Computed values

When Al₄P₃As(112̄0) (space group P3m1, no. 156) (3.9-Å-thick slab) is calculated with GGA-PBEsol, the valence band maximum below the vacuum level is 5.9 eV.
When a neutral Pd-site vacancy (V_Pd) (site 2 of 2) in palladium silver sulfide (Pd₃AgS₄) (space group P4₂/m, no. 84) (32-atom cell, chemical potentials of the pure elements) is calculated with r²SCAN+rVV10, the E_f is 2.4 eV.
When Sr2NiGe (space group R3m) is calculated with HSE03, the mean density of states in a window of roughly ±0.4 eV centred on E_F is 0.672 states/eV per atom.
When Ga₃PAsSb (space group Cmc2₁, no. 36) is calculated with r²SCAN, the average volume per atom is 24 Å³/atom.
We ran DFT-LDA on Te replacing Cl (Te_Cl) (site 1 of 2) in CaHCl₂ (space group P1̄, no. 2) (site fraction 1/20) and found that its cell spin magnetic moment is 1 Bohr magnetons and its maximum spin magnetic moment on a single atom is 0.836 Bohr magnetons.
When Cr replacing Sn (Cr_Sn) in chalcopyrite SnZnSb₂ (site fraction 1/8) is calculated with DFT-LDA (remark: doubtful: it includes the strain energy of another functional's geometry), the ΔE_sub is 3.2 eV.
We ran GGA-PBEsol on Mn replacing Fe (Mn_Fe) in barium ruthenium iron oxide (Ba₂RuFeO₆) (space group Fm3̄m, no. 225) (site fraction 1/4) (remark: not the ground state; doubtful) and found that its mean density of states in a window of roughly ±0.4 eV centred on E_F is 0.550 states/eV per atom, its spin polarisation near the Fermi level is 42.54 % and its cell spin magnetic moment is 24.28 Bohr magnetons.
We ran DFT-LDA on vacancy-ordered double perovskite HfCs₂Br₆(1 1 1) (space group Fm3̄m, no. 225) (12.4-Å-thick slab) (remark: doubtful: it includes the strain energy of another functional's geometry) and found that its surface energy γ is 0.1 J/m².
When the (1 0 0) surface of tin telluride (SnTe₅) (space group P2/m, no. 10) (5.5-Å-thick slab) is calculated with r²SCAN, the valence band maximum below the vacuum level is 5.7 eV.
We ran HSE on Pb substituting for In in Ba4ZnIn2 (space group I4/mmm) (1 in 8) and found that its ΔE_sub is -0.6 eV.
When Ta replacing Co (Ta_Co) in CsCl-type CoSi (site fraction 1/16) is calculated with HSE, the mean density of states in a window of roughly ±0.4 eV centred on E_F is 0.162 states/eV per atom, the spin polarisation near the Fermi level is 27.52 %, the cell spin magnetic moment is 12.6 Bohr magnetons and the maximum spin magnetic moment on a single atom is 1.126 Bohr magnetons.
When a neutral As vacancy in GaB2As2Sb (space group Cm) (30-atom cell) is calculated with r²SCAN, the maximum host-atom displacement is 2.579 Å.